DFT results

formula, symmetry, case, functional, remark, result
α-quartz silica, -, "Ag interstitial defect, N↑ − N↓ equivalent to 0 μB at q = +1 and 1 μB at q = 0", DD-r²SCAN, "one charge is never the lowest (negative U); one vibration describes it poorly; such barriers missed their lab check, and real ones can be far lower", "Marcus-theory energy barrier to electron capture, initial charge +1 0.02 eV"
"loss of one Cl atom from adsorbed AlCl2 to the surface, forming AlCl* and Cl*, on Al-terminated CuAl2(001) (θ phase)", -, -, rev-vdW-DF2, this method missed its lab check, transition-state energy relative to the adsorbed reactant 0.42 eV
bare TiN(100), -, "surface Ti atom (bonded to 5 N, and to O of the adsorbate; 0.1 Å below the adsorbate-free surface's top heavy atom) beside intact adsorbed H2O, coverage 0.86 per nm²", RPBE ΔSCF on r²SCAN+rVV10 geometries, "its lab check passed, but had no case like this", XPS chemical shift of Ti 2p3/2 from the substrate component 0.11 eV
"indium gallium oxide (amorphous, 1 In per 2 Ga)", -, "Ga atom (neighbours O at 1.78, 1.95 and 1.97 Å; nearest metal Ga at 2.92 Å; 4.09 Å from the defect) with the most spin in its sphere at an O vacancy (charge +1; the missing O was bonded to 1 In and 2 Ga; nearest metals Ga at 1.7 Å, In at 1.9 Å, Ga at 2.3 Å, In at 2.7 Å and Ga at 3.5 Å)", r2SCAN, not checked against measurements; a learned potential made the glass; this method's Ga and In couplings were 30 to 70% too small in two measured radicals; the isotropic part lacks core polarization; this form is never the stable one in HSE06, ⁶⁹Ga Fermi-contact hyperfine constant 2673 MHz; gallium-69 principal hyperfine value of least magnitude 2607 MHz; intermediate-magnitude principal value of the ⁶⁹Ga hyperfine tensor 2611 MHz; largest-magnitude ⁶⁹Ga A-tensor principal component 2802 MHz
the gas-phase reaction SbCl3(OH2) → SbCl3 + H2O, -, -, a collision-limit estimate on CCSD(T)//PBE0-D3(BJ), not checked against measurements; a ligand is only loosely held; at the collision or kT/h limit, log₁₀ of the upper-bound high-pressure-limit rate coefficient in s⁻¹ at 200 °C 13.0
[CdF4(H2O)2]²⁻ anion in water, -, "geometry: octahedral, multiplicity: 1", ωB97M-V/SMD//B3LYP-D4 with 12 explicit outer waters, -, net intrinsic atomic orbital charge of the outer-sphere water molecules -0.56 e
the reaction NH2* + O* → NH* + OH* on W(110), -, -, harmonic transition-state theory on rev-vdW-DF2, this method missed its lab check on barriers, "log10 of the forward rate constant in s⁻¹ at 200 °C, per site at unit coverages 2.6; log10 of the forward rate constant in s⁻¹ at 300 °C, per site at unit coverages 4.4; log10 of the forward rate constant in s⁻¹ at 400 °C, per site at unit coverages 5.7; lg(k_rev/s⁻¹) at 300 °C, site-normalised, unit coverages 6.6"
additional aluminum atom in the amorphous Nb2O5 matrix, -, midgap Fermi level, r²SCAN+rVV10 on r²SCAN geometries, not checked against measurements; a learned potential made the glass, thermodynamically stable charge state 3 e
3C-SiC (F-43m) with Ga on 3.7% of the C sites (1.8×10²¹ cm⁻³), -, "periodic array of neutral dopants, at the undoped r2SCAN lattice, no spin-orbit coupling", HSE06 on r²SCAN geometries, not checked against measurements, calculated undoped host band gap 2.224 eV
H2O(ads) on clean Ag(111), -, "intact molecule, surface coverage 0.87 nm^-2", r²SCAN+rVV10, -, shortest bond from adsorbate O to surface Ag 2.54 angstrom; largest Δr(O–H) upon adsorption 0.005 angstrom
"clean Si(001)-2×1, with its top layer of Ge", -, "reaction Te (adatom) + Ge (top layer) → Te (top layer) + Ge (adatom) (incorporation of an adatom), cell area 2.36 nm²", r²SCAN+rVV10, includes a rearrangement of the surface, Hirshfeld charge of the Te atom (in the top layer) 0.09 e
neutral Li atom interacting with a neutral B atom in vacuum, -, "lowest electronic state obtained, classical binary collision, repulsive part of the potential only, energy in the centre-of-mass frame", scalar-relativistic r²SCAN, not checked against measurements, cross section for momentum transfer at an energy of 100 eV 0.726 Å²; cross section for momentum transfer at an energy of 300 eV 0.301 Å²; cross section for momentum transfer at an energy of 1000 eV 0.0864 Å²; cross section for momentum transfer at an energy of 3000 eV 0.0208 Å²
"otherwise clean Si(001)-2×1, with its top layer of Ge", -, "reaction PH* → P* + H* (decomposition of an adsorbed fragment; the group's H moves to a surface Ge atom that is bonded to its site) bridging neighbouring atoms of two dimers in one row (Ge and Ge), 2.36 nm² cell", rev-vdW-DF2//r²SCAN+rVV10, r2SCAN+rVV10 missed its lab check on barriers; other bonds change too; the path was followed in a higher electronic state; the surface rearranged as it relaxed, energy barrier measured from the start of the path 1.26 eV; barrier for the reverse reaction 0.49 eV
TiBr4 on the silicon-terminated (021) surface of C49-phase TiSi2 (lattice parameters a < c < b), -, -, detailed balance with unit sticking on rev-vdW-DF2, "this method missed its lab check on binding energies; some starts fell apart, so it may be short-lived", lg(k_des/s⁻¹) at T = 200 °C 11.5; lg(k_des/s⁻¹) at T = 300 °C 12.3; lg(k_des/s⁻¹) at T = 400 °C 12.8
α-Al2O3, R-3c, "N on O's site next to N on O's site, charge -1, spin 1/2, about C1 symmetry, nucleus: Al with 5 O at 1.87 to 1.98 Å and 1 N at 1.99 Å, 4.58 Å from the atom with the most spin", r²SCAN on HSE06 geometries, -, ²⁷Al C_Q -2.50 MHz; spin-up minus spin-down electron count in the atom's Voronoi cell 0.029 electrons
acid hydrolysis of the Ge–F bond in [GeF4–F]⁻ by H3O⁺ in aqueous solution, -, "3 extra explicit H2O, [etchant] = 1 M, associative pathway", ωB97M-V/SMD//B3LYP-D4, this method missed its lab check, "Gibbs free energy of the reactant complex relative to the separated reactants at 25 °C 26.8 kJ/mol; ΔG_IM relative to the sum of the isolated reactants (adduct intermediate, T = 25 °C) 2.9 kJ/mol; ΔG(separated reactants → TS2) for Ge–F bond cleavage with 2 transfers of H at 25 °C 57.2 kJ/mol; G_rel of the product complex (25 °C, reference: infinitely separated reactants) 16.5 kJ/mol"
amorphous In-Ga-Zn-O (In:Ga:Zn = 3:1:1), -, "In atom (bonded to 6 O at 2.09 to 2.50 Å), quenched sample no. 4, free of defects", LAK on r²SCAN geometries, "such values missed their lab check, which had only other elements; a learned potential made the glass; the sign means little, as η is near 1", C_Q (e²qQ/h) of ¹¹⁵In 186 MHz
pristine (111) facet of Cu, -, "ordered monolayer of the thiol C11H24OS (R-SH → RS* + ½ H2, R = 11-hydroxyundecyl), areal density 4.55 nm⁻², 1-molecule supercell", BEEF-vdW on rev-vdW-DF2 geometries, not checked against measurements; without the metal adatoms that real thiolates bind, reaction energy per molecule relative to the uncoated surface and gas-phase molecules (negative = favorable) -1.48 eV
gas-phase dissociative electron attachment e⁻ + Mo(O)Et → MoEt⁻ + O, -, -, ωB97M-V//ωB97X-D3(BJ), not checked against measurements, thermochemical onset at 0 K 5.46 eV
(0001)-oriented beta-Si3N4 with 6.0 NH2 plus 6.0 NH per nm² of surface, -, "recoil ejection of H from the surface, outward normal impulse on an outermost hydrogen atom bound to 1 surface nitrogen atom, 1.50 nm² simulation cell at 0 K", r²SCAN molecular dynamics, not checked against measurements, threshold recoil energy 5.12 eV; recoil threshold energy normalised by the frozen-atom removal energy 1.05
amorphous In-Ga-Zn oxide (In:Ga:Zn = 1:3:2), -, "O atom (of a hydroxyl; neighbours Ga at 1.83 Å (which has 4 O), Zn at 2.19 Å (3 O); H at 0.979 Å; 0.98 Å from the defect) at interstitial H (charge -1; as a hydroxyl; nearest metals Ga at 2.3 Å, Zn at 2.5 Å, Ga at 2.8 Å, Zn at 2.8 Å and Ga at 2.9 Å)", HSE06 on r²SCAN geometries, "such values missed their lab check; a learned potential made the glass; metals trap two of the electrons, and in HSE06 such forms are almost never as stable as charge +1", ¹⁷O C_Q -6.00 MHz; electric-field-gradient (EFG) asymmetry η 0.79
a shorted capacitor of polar (Pca21) Hf0.5Zr0.5O2 (001) between W(110) electrodes, -, "8 cation planes thick, ordered alloy, bcc W strained to fit the film, abrupt single-domain model, polarization counted from cubic fluorite, with Nb in place of all the outermost cations and 1/2 O added for each outermost cation at its top interface, polarized toward the top interface, at the interface that the polarization points away from", r²SCAN+rVV10, not checked against measurements, interplanar distance from the film's interfacial cation layer to the nearest electrode plane 2.79 angstrom; out-of-plane buckling of the electrode's atomic layer adjacent to the film 0.22 angstrom; Bader charge per unit area of the electrode half nearer the interface 3.20 e/nm²; ⟨q_Bader⟩ of the film's outermost O atoms -1.26 e; maximum height of the film's O atoms above its outermost cation plane 1.48 angstrom
neutral B atom interacting with a neutral Te atom in vacuum, -, "Φ = V/V_C, with V_C the bare-nucleus Coulomb repulsion, lowest electronic state found", scalar-relativistic r²SCAN, not checked against measurements, screening function of the repulsive pair potential at 1 Å 0.0141; screening function of the repulsive pair potential at 1.1 Å 0.00994; screening function of the repulsive pair potential at 1.2 Å 0.00663; screening function of the repulsive pair potential at 1.3 Å 0.00400; screening function of the repulsive pair potential at 1.4 Å 0.00198; screening function of the repulsive pair potential at 1.5 Å 0.000466
In-doped wurtzite GaN with In on 8.33% of cation sites, -, "(0001) film, biaxial strain ε = 0%, one Ga44In4N48 quasirandom cell, no domain walls", r2SCAN, not checked against measurements, "piezoelectric constant e33 0.78 C/m2; piezoelectric constant e31 -0.43 C/m2; piezoelectric constant e15 -0.30 C/m2; piezoelectric modulus e31,f of a laterally clamped film -0.62 C/m2"